Simulation summary

IrTe8I5 (space group P-1, no. 2); r2SCAN+rVV10; mean electron effective mass: 0.46 m_e
Cs2KScF6 (space group Fm-3m); r2SCAN meta-GGA; mean electron effective mass: 12.00 m_e
CmPN2 (space group C2/c, no. 15); r2SCAN meta-GGA; mean electron effective mass: 0.72 m_e
Li2KAsSe4 (space group I-42m, no. 121); r2SCAN+rVV10; mean electron effective mass: 0.52 m_e
intermetallic LiZrIrSn (space group F-43m, no. 216); r2SCAN meta-GGA; mean electron effective mass: 1.90 m_e
Ba2Zn2As2O (space group P63/mmc); r2SCAN meta-GGA; mean electron effective mass: 0.09 m_e
Cm2O2(SO4) (space group C2/c); r2SCAN meta-GGA; mean electron effective mass: 8.20 m_e
RhTeI (space group C2/m, no. 12); r2SCAN+rVV10; mean electron effective mass: 0.39 m_e
KAsP2S6 (space group P21, no. 4); r2SCAN+rVV10; mean electron effective mass: 2.50 m_e
TlCdFe2Br8 (space group P1); r2SCAN+U+rVV10; mean electron effective mass: 18.00 m_e
C7H9NO3 (space group P212121, no. 19); r2SCAN+rVV10; mean electron effective mass: 32.00 m_e
TlScSe2 (space group R-3m); r2SCAN+rVV10; mean electron effective mass: 1.10 m_e
CuC3N2H4Cl3 (space group P-1, no. 2); r2SCAN+rVV10; mean electron effective mass: 11.00 m_e
CaMgTi2O6 (calcium magnesium titanium oxide) (space group C2/c, no. 15); r2SCAN meta-GGA; mean electron effective mass: 4.00 m_e
Eu2B5O9(OH)·H2O (space group P1, no. 1); r2SCAN meta-GGA; mean electron effective mass: 0.59 m_e
Cs3RbAu2H6 (space group P-3m1); r2SCAN+rVV10; mean electron effective mass: 1.30 m_e